DFT results

With r²SCAN, we obtain for grossite (CaAl4O7) (remark: without LO-TO splitting) a highest zone-center phonon frequency of 945 cm-1. With r²SCAN, we obtain for the F interstitial in BaNb7O9 (P4/mmm, tetragonal) a binding energy of one added F atom of 1.66 eV, a volume that one added F atom takes up of 3.1 Å³ and a change of the cell's net moment with one F atom added of 0.00 μB. Calculations on CeAgP4O12 (P2_1/c, monoclinic) with r2SCAN+U yield a formation energy of -2.5 eV/atom. Calculations on HfW4O12 (I4/mmm) with r2SCAN+U yield a formation energy of -2.3 eV/atom. In experiments on Co2TiSn (AlCu2Mn type, Fm-3m), the density is 8.49 g/cm³ (X-ray density). Calculations on Co2TiSn (P4/mmm, tetragonal) with r²SCAN yield a density of 8.23 g/cm³, an energy above competing phases of 163 meV/atom, a cohesive energy of 4.56 eV/atom and a states at Fermi level of 0.23 per eV per atom. With an estimate of Eu²⁺'s light (r2SCAN+U ΔSCF and a learned potential's force constants, scaled to measurement), we obtain for Sr2CaF6 (Immm, orthorhombic) an estimated energy of Eu²⁺'s 5d-4f emission of 2.83 eV. With r²SCAN, we obtain for Mn3WO6 (R3, rhombohedral) a shear modulus of 49 GPa and a Young's modulus of 132 GPa. With r²SCAN, we obtain for BaAlGeH (P3m1, trigonal) a formation energy of -0.6 eV/atom. With the study of a defect (r2SCAN, against HSE06's band edges, with one trapped carrier's self-interaction removed), we obtain for Si replacing P in ZnGaPS (R3m, rhombohedral) a defect's formation energy in mid-gap, under the growth that favours it of 0.65 eV. With r2SCAN+U, we obtain for spinel CdRh2O4 a bulk modulus of 189 GPa. With r2SCAN+rVV10, we obtain for CaGa4O7 (C2/c, monoclinic) a net magnetic moment of 0.0 μB/atom. Calculations on the Cu2ZrSn(10-11) surface (P6_3/mmc, hexagonal) with r²SCAN yield a work function of 4.1 eV. With HSE06, as a correction to r2SCAN, we obtain for the monoclinic InVO4(110) surface (C2/m, monoclinic) an electron affinity by HSE06 of 3.17 eV and an ionisation energy by HSE06 of 7.85 eV. Calculations on ErMn2O5 (Pbam) with r2SCAN+U (remark: 4f moments left out) yield a net magnetic moment of 0.0 μB/atom. With r2SCAN+rVV10, we obtain for the ordered CdTe0.25Se0.75(122) surface (Pmm2, orthorhombic) a surface energy of 0.4 J/m2. Calculations on ThZrRe4 (P-3m1, trigonal) (NSP calculation) with r²SCAN yield a shear modulus of 34.8 GPa and a Young's modulus of 99.3 GPa.